DFT results

crystal & symmetry & theory & remark & calculated band gap E$_{g}$ [eV] \\
\hline
Al2SbAs & P3m1 & hybrid DFT (HSE06) & - & 1.0 \\
Au$_{4}$N$_{3}$Br$_{3}$ & C2 & PBE+D3(BJ) & doubtful: the gap is so narrow that the bands may be crossed or inverted & 0.0 \\
Ba2SrHfTi2O9 & P3m1 & HSEsol & - & 3.6 \\
CaMn$_{2}$Se$_{4}$ & Fd-3m & DFT-PBEsol & not the ground state & 0.0 \\